{"formula": "VScBr₆", "sg": "P3̄1m", "xc": "LDA", "DOS within ~0.2 eV of EF [states/eV per atom]": 0.777, "spin polarisation in the vicinity of the Fermi level [%]": 100, "largest atomic spin magnetic moment [μ_B]": 1.758}
{"formula": "ReW₃", "sg": "P2/m", "case": "(001) in-plane biaxial strain of +2%, no out-of-plane cell relaxation", "xc": "PBEsol", "DOS within ~0.2 eV of EF [states/eV per atom]": 0.742, "average electron speed at the Fermi level [10⁵ m/s]": 5.833, "energy relative to the unstrained structure [meV per atom]": 27.51, "average in-plane normal stress (+ tensile, − compressive) [GPa]": 14.01}
{"formula": "MoZrN₂", "sg": "P3̄m1", "xc": "revPBE", "DOS within ~0.2 eV of EF [states/eV per atom]": 0.313, "average electron speed at the Fermi level [10⁵ m/s]": 3.622}
{"formula": "NbVN2", "sg": "P3m1", "case": "-0.5% biaxial strain in the (0001) plane", "xc": "AM05", "DOS within ~0.2 eV of EF [states/eV per atom]": 0.369}
{"formula": "Cu₃Co₃La₂", "sg": "Pmmm", "case": "under biaxial strain of +1.2% in the (001) plane", "xc": "LDA", "remark": "doubtful", "DOS within ~0.2 eV of EF [states/eV per atom]": 0.654, "average in-plane normal stress (+ tensile, − compressive) [GPa]": 1.645}
{"formula": "TiCo", "sg": "Pm3̄m", "xc": "PBE", "DOS within ~0.2 eV of EF [states/eV per atom]": 0.908, "average electron speed at the Fermi level [10⁵ m/s]": 3.449, "spin polarisation in the vicinity of the Fermi level [%]": 36.71, "largest atomic spin magnetic moment [μ_B]": 0.894}
{"formula": "RuNiCu", "sg": "Fmm2", "xc": "r²SCAN", "DOS within ~0.2 eV of EF [states/eV per atom]": 1.359, "average electron speed at the Fermi level [10⁵ m/s]": 2.746}
{"formula": "PtTiZr₂Si₄", "sg": "Pm", "xc": "PBE", "DOS within ~0.2 eV of EF [states/eV per atom]": 0.507}
{"formula": "Zr₂Zn", "sg": "I4/mmm", "xc": "PBE", "DOS within ~0.2 eV of EF [states/eV per atom]": 1.092, "average electron speed at the Fermi level [10⁵ m/s]": 3.169}
{"formula": "Ni₂FeGe", "sg": "P4/mmm", "case": "under biaxial strain of +1% in the (001) plane", "xc": "LDA (VWN)", "remark": "not the ground state", "DOS within ~0.2 eV of EF [states/eV per atom]": 0.874, "average electron speed at the Fermi level [10⁵ m/s]": 1.835, "spin polarisation in the vicinity of the Fermi level [%]": -70.54, "largest atomic spin magnetic moment [μ_B]": 2.002}
{"formula": "NiCo₃Si₄", "sg": "R3", "case": "+2.4% uniaxial strain parallel to [0001]", "xc": "PBE", "DOS within ~0.2 eV of EF [states/eV per atom]": 0.400}
{"formula": "SnHgSeTe", "sg": "Pmm2", "case": "+1.5% uniaxial strain along [010]", "xc": "PBE+SOC", "DOS within ~0.2 eV of EF [states/eV per atom]": 0.181, "average electron speed at the Fermi level [10⁵ m/s]": 6.198, "energy relative to the unstrained structure [meV per atom]": 1.838, "applied uniaxial stress (σ > 0 for tension) [GPa]": 1.260}
{"formula": "Pd₂Ca₂Ge", "sg": "Fdd2", "xc": "TPSS", "DOS within ~0.2 eV of EF [states/eV per atom]": 0.310}
{"formula": "L11 PtCu", "sg": "R-3m", "xc": "PBEsol", "DOS within ~0.2 eV of EF [states/eV per atom]": 0.419, "average electron speed at the Fermi level [10⁵ m/s]": 7.490, "direction-averaged ωp [eV]": 7.080, "ωp (basal plane) [eV]": 7.944, "ωp ∥ c [eV]": 4.917, "product of resistivity and electron mean free path, averaged over directions [10⁻¹⁶ Ω m²]": 7.991}
{"formula": "AgNiCu₂", "sg": "R3m", "xc": "PBEsol", "DOS within ~0.2 eV of EF [states/eV per atom]": 0.540, "average electron speed at the Fermi level [10⁵ m/s]": 5.352, "direction-averaged ωp [eV]": 6.037, "ωp (basal plane) [eV]": 6.189, "ωp ∥ c [eV]": 5.722, "product of resistivity and electron mean free path, averaged over directions [10⁻¹⁶ Ω m²]": 8.054}
{"formula": "ordered Ba₀.₅Ca₀.₅NbO₃", "sg": "Amm2", "xc": "revPBE", "DOS within ~0.2 eV of EF [states/eV per atom]": 0.271}
{"formula": "NiCoTiSi₆", "sg": "P3m1", "xc": "revPBE", "DOS within ~0.2 eV of EF [states/eV per atom]": 0.262}
{"formula": "MoW₄CAs₄", "sg": "P3m1", "case": "under biaxial strain of -2.25% in the (112̄0) plane", "xc": "PBE", "DOS within ~0.2 eV of EF [states/eV per atom]": 0.439, "energy relative to the unstrained structure [meV per atom]": 19.98, "average in-plane normal stress (+ tensile, − compressive) [GPa]": -9.655}
{"formula": "AlHf₄SiC₂", "sg": "Pm", "case": "at a pressure of 20 GPa", "xc": "PBEsol", "DOS within ~0.2 eV of EF [states/eV per atom]": 0.256}
{"formula": "NbTiSr₂O₆", "sg": "P4/mmm", "case": "under biaxial strain of +2.4% in the (100) plane", "xc": "LDA", "DOS within ~0.2 eV of EF [states/eV per atom]": 0.220}
{"formula": "WIrO₅", "sg": "Amm2", "case": "+2% uniaxial strain parallel to [010]", "xc": "PBE", "DOS within ~0.2 eV of EF [states/eV per atom]": 0.266}
{"formula": "ordered Hf₀.₅Ti₀.₅SeTe", "case": "atomically thin sheet, uniaxial strain εxx = +1%, x ∥ shortest lattice vector", "xc": "PBEsol", "remark": "doubtful", "DOS within ~0.2 eV of EF [states/eV per atom]": 0.281}
{"formula": "B2 ScAl", "sg": "Pm-3m", "case": "+1.5% biaxial strain in the (111) plane", "xc": "PBE", "DOS within ~0.2 eV of EF [states/eV per atom]": 0.449, "average electron speed at the Fermi level [10⁵ m/s]": 4.513, "energy relative to the unstrained structure [meV per atom]": 5.323, "average in-plane normal stress (+ tensile, − compressive) [GPa]": 2.808}
{"formula": "IrCoAgAl", "sg": "F-43m", "case": "on the lattice of IrCoNiAl", "xc": "PBE", "DOS within ~0.2 eV of EF [states/eV per atom]": 0.918, "average electron speed at the Fermi level [10⁵ m/s]": 2.935, "spin polarisation in the vicinity of the Fermi level [%]": -65.63, "largest atomic spin magnetic moment [μ_B]": 0.957, "direction-averaged ωp [eV]": 5.069, "product of resistivity and electron mean free path, averaged over directions [10⁻¹⁶ Ω m²]": 8.876}